DFT results

We ran HSE12 on Tl2VSCl5 (space group I4mm, tetragonal) (under biaxial strain of +3% in the (001) plane, other dimensions fixed) and found that its theoretical minimum vertical band gap is 2.556 eV.